## Nb₅Pd₄P₄ (I4/m), (110) face
r2SCAN results
surface energy per unit area: 1.56 J/m^2